| formula | space group | system | functional | remark | result |
|---|---|---|---|---|---|
| α-gallium oxide | - | K-for-Ga substitution (K_Ga) | HSE | this charge state isn't settled | distance from the K atom to its nearest neighbour, O (charge +4) 2.29 Å; displacement of the K atom from the lattice site (charge +4) 1.18 Å; distance from the K atom to its nearest neighbour, O (charge +3) 2.33 Å; displacement of the K atom from the lattice site (charge +3) 1.02 Å |
| tetragonal barium titanate | - | K interstitial (K_i) | HSE | the perfect host is probably unstable at 0 K | distance from the K atom to its nearest neighbour, O (charge +1) 2.24 Å |
| ordered Hf0.5Zr0.5O2 | Cmmm, #65 | K interstitial (K_i) | r²SCAN | this charge state isn't settled | distance from the K atom to its nearest neighbour, O (charge 0) 2.29 Å; distance from the K atom to its nearest neighbour, O (charge -2) 2.30 Å; distance from the K atom to its nearest neighbour, O (charge -3) 2.30 Å |
| polar orthorhombic zirconia | - | K-for-Zr substitution (K_Zr) | r²SCAN | - | distance from the K atom to its nearest neighbour, O (charge +1) 2.43 Å; displacement of the K atom from the lattice site (charge +1) 0.50 Å |
| hexagonal La2O3 | P-3m1 | K on La's site | r²SCAN | this charge state isn't settled | distance from the K atom to its nearest neighbour, O (charge +1) 2.49 Å; displacement of the K atom from the lattice site (charge +1) 0.55 Å |
| YAG (YAG) | - | K-for-Al substitution (K_Al), at the 16a Wyckoff position with 6 O nearest neighbours, average distance 1.92 Å | r²SCAN | this charge state isn't settled | distance from the K atom to its nearest neighbour, O (charge +2) 2.34 Å; displacement of the K atom from the lattice site (charge +2) 0.66 Å; distance from the K atom to its nearest neighbour, O (charge -1) 2.35 Å; displacement of the K atom from the lattice site (charge -1) 0.19 Å; distance from the K atom to its nearest neighbour, O (charge -2) 2.36 Å; displacement of the K atom from the lattice site (charge -2) 0.01 Å |